DFT results

Within r2SCAN+rVV10, a substrate-free ZrO2 film 2 cation layers thick, cut parallel to the (001) plane of the tetragonal P42/nmc crystal (indexed with a = 3.6 Å, b = 3.6 Å, c = 5.2 Å, 2 × (O → 2 F) per 26 Å² surface cell on each side) (remark: not checked against measurements; the film left that phase as it relaxed, and what it became depends on the search; the k-mesh can miss a band edge) is found to have a mean IE of the two faces of 8.12 eV, an electron affinity E_vac − EC (avg. of both sides) of 3.39 eV and a calculated bandgap energy (counting any surface states) of 4.7 eV.

a free-standing (111) film of 5 cation layers cut from monoclinic (P21/c) Hf0.5Zr0.5O2 (Hf and Zr in alternate planes, with 5 H2O taken up on each face per 49 Å² cell) was studied in one-shot HSE06 on r2SCAN+rVV10 orbitals and geometries (remark: not checked against measurements; some molecules are loosely bound and turn easily; sensitive to the arrangement of H; the k-mesh can miss a band edge), where its ionisation potential referenced to the higher of the two faces' vacuum levels equals 6.22 eV, its lower of the two faces' vacuum levels minus the valence band edge energy equals 6.14 eV, its depth of the conduction band minimum below the higher of the two surface vacuum levels equals 0.63 eV, its depth of the conduction band minimum below the lower of the two surface vacuum levels equals 0.55 eV and its calculated bandgap energy (counting any surface states) equals 5.6 eV.